YAuO2 [R-3m] by GGA-PBEsol => K_0 126 GPa